Simulation summary

WC predicts that cubic NaLi3H4 (space group Pm-3m) (remark: doubtful: it includes the strain energy of another functional's geometry) has a LiH–NaH mixing energy (Fm-3m endmembers as reference) of 57.47 meV per atom.